Computed values

## tetragonal WMo₅ intermetallic [P4/mmm, tetragonal], under uniaxial strain of -2.4% in the [001] direction, other dimensions fixed
DFT-PBE results
density of states within about 0.2 eV of the Fermi level: 0.561 states/eV per atom

## orthorhombic LaMnCo intermetallic [Imma, orthorhombic]
DFT-PBE results
density of states within about 0.2 eV of the Fermi level: 0.876 states/eV per atom
spin polarisation near the Fermi level: -9.02 %
largest spin moment on one atom: 2.825 μB

## monoclinic TaWMo₂ intermetallic [P2/m, monoclinic], under biaxial strain of +2% in the (001) plane, other dimensions fixed
SCAN results
density of states within about 0.2 eV of the Fermi level: 0.398 states/eV per atom
mean Fermi velocity: 7.400 10⁵ m/s

## trigonal zirconium tantalum carbide (ZrTa₂C₃) [P3̄m1, trigonal]
DFT-PBEsol results
density of states within about 0.2 eV of the Fermi level: 0.288 states/eV per atom

## rhombohedral Mg₂AuCu₃ intermetallic [R3̄m, rhombohedral], (0001) biaxial strain, ε = +1.5%
DFT (LDA) results
density of states within about 0.2 eV of the Fermi level: 0.420 states/eV per atom

## tetragonal WSi₂ [I4/mmm, tetragonal], under uniaxial strain of -3% in the [100] direction, other dimensions fixed
WC results
density of states within about 0.2 eV of the Fermi level: 0.100 states/eV per atom

## hexagonal copper cobalt phosphide (CuCoP) [P6̄2m, hexagonal]
r2SCAN+rVV10 results
density of states within about 0.2 eV of the Fermi level: 0.675 states/eV per atom

## bcc Au
PBE+D3(BJ)+SOC results
remark: doubtful
density of states within about 0.2 eV of the Fermi level: 0.291 states/eV per atom